Zr3Ta2AlC2 (P3m1) was studied in SCAN, where its density of electronic states g(E) within roughly 0.2 eV on either side of the Fermi level equals 0.615 states/eV per atom. Ba4GeP (P4/mmm) was studied in HSE, where its density of electronic states g(E) within roughly 0.4 eV on either side of the Fermi level equals 0.456 states/eV per atom. Within PET-OMat-S (machine-learned potential), Al10NbTa (P312) is found to have a volume per atom of 16 Å³/atom. Hf4S9TeZr (P3m1) was studied in optB88-vdW, where its density of electronic states g(E) within roughly 0.4 eV on either side of the Fermi level equals 0.180 states/eV per atom. HfPt2Cu (I4/mmm) was studied in HSE, where its calculated band gap E_g equals 0.0 eV. Al4AsP2Sb (R3m) was studied in PET-OMat-S (machine-learned potential), where its E_form equals -0.4 eV atom⁻¹. C4Si3Ti (Amm2) (+2.25% uniaxial strain along [010]) was studied in GFN1-xTB (tight binding), where its calculated smallest direct gap equals 1.065 eV. HgS3TeZn3 (Pmm2) was studied in r²SCAN, where its E_form equals -0.7 eV atom⁻¹.